Simulation summary

gas-phase dissociative electron attachment e⁻ + RhCp(CO)(N2) → Rh(CO)(N2)⁻ + Cp by ωB97M-V//ωB97X-D3(BJ) (remark: not checked against measurements; far from the other functionals) => E_th (thermochemical, 0 K) 1.93 eV
gas-phase dissociation AlCl2(SMe)⁻ → AlCl2⁻ + SMe by ωB97M-V//ωB97X-D3(BJ) (remark: not checked against measurements) => energy of dissociation at 0 K 2.35 eV
one Au atom on free-standing monolayer 1H-TaS2 with O in place of one S of the upper face, at the transition state for passing through by rev-vdW-DF2 => atom height above the monolayer mid-plane -0.89 Å, net atomic charge of Au from Bader analysis -0.04 e, atomic moment of gold by Hirshfeld analysis 0.00 μB, net spin magnetization 0 μB, shortest Au–S interatomic distance 2.35 Å, shortest Au–Ta interatomic distance 2.93 Å
GaN, vacancy-F pair (V_Ga–F_N), net spin 1 μB at charge 0 and 0 μB at charge -1 by r²SCAN (remark: from an extrapolated curve; such barriers missed their lab check, and real ones can be far lower) => ΔE_b for hole capture, q = -1 (classical, from potential energy curves along the configuration coordinate) 0.59 eV
MoOI3(ads) → MoOI2(ads) + I(ads) on the Mo(321) surface by r²SCAN+rVV10//rev-vdW-DF2 (remark: the same calculation in rev-vdW-DF2 missed its lab check; a pose with a barely broken bond is lower; the barrier may be too low, as DFT didn't follow the whole path) => activation barrier relative to the adsorbed reactant 0.03 eV
the gas-phase dissociative electron attachment e⁻ + ReH3 → ReH2⁻ + H by PBE0-D3(BJ)//ωB97X-D3(BJ) (remark: not checked against measurements; a ground state's spin is unsure) => E_th (thermochemical, 0 K) 1.36 eV
NF3/Si(100)-p(2×2), clean surface with buckled dimers, coverage 0.85 per nm², intact by HSE06-D3//r²SCAN+rVV10 (remark: the same calculation in r2SCAN+rVV10 missed its lab check; at best metastable, as a reacted form is lower in r2SCAN+rVV10) => binding energy to the surface (negative if bound) -0.19 eV
hydroxyl-covered anatase TiO2(001) with a terminal OH density of 4.7 × 10¹⁴ cm⁻², C atom (in C6H19N2Si, which has no bond to the surface; bonded to 3 H and N; C-N 1.46 Å) of reacted SiMe2(NMe2)2 (turned into C6H19N2Si (with H from the slab, with no bond to the surface)), coverage 0.78 per nm² by r²SCAN+rVV10 (remark: the real surface's full reconstruction is left out; other products may be lower) => minimum C–H bond length 1.09 Å, maximum bond distance r_max(C–H) 1.10 Å, z − z(top heavy atom of the adsorbate-free surface) 1.8 Å
Au(111) with 7.7 F per nm² on its terrace, etch step *AuF2 + *F → AuF3(g) (the Au is an adatom, and takes F from the terrace), 1.16 nm² cell by r²SCAN+rVV10 (remark: a structure isn't fully relaxed) => Bader charge on the reacting F atom in the transition state -0.53 e
a shorted capacitor of wurtzite Al0.67Sc0.33N (0001) between Al(111) electrodes, 8 cation planes thick, ordered alloy with zigzag chains of the rarer cation, fcc Al strained to fit the film, abrupt single-domain model, with 1 N removed and 1 O added for each outermost cation at its top interface, polarized toward the top interface by RPBE on r²SCAN+rVV10 geometries (remark: the same calculation in HSE06 missed its lab check; an electrode reconstructed; carriers spilled into the film in r2SCAN+rVV10, so barriers and fields reflect a pinned band edge, not the interface) => electron SBH at the interface on the tail side of the polarization vector 0.60 eV, Schottky barrier for electrons Φ_Bn (P toward the contact) -0.45 eV, Schottky barrier for holes Φ_Bp (P away from the contact) 2.06 eV, hole SBH at the interface on the head side of the polarization vector 3.11 eV
interstitial H in amorphous In-Zn oxide (In:Zn = 1:1), mean over 3 sites with 1 In around the site, Fermi level at the conduction band minimum, against ½H2 by HSE06 (remark: a learned potential made the glass; not checked against measurements; some of its traps are shallow in r2SCAN, and may ionise in a larger cell) => formation energy in charge state -1 (hydride configurations only for charge -1) 1.16 eV
SiH2CH3* → CH3* + SiH2* on Ni-terminated δ-Ni2Si(100) (b < a < c) by rev-vdW-DF2 => breaking C-Si bond distance at the TS 2.79 Å, ν_imag of the transition state (magnitude, slab frozen) 124 cm⁻¹, net charge on the adsorbate at the saddle point (Bader partitioning) 0.13 e, ZPE correction to E_a,fwd -0.05 eV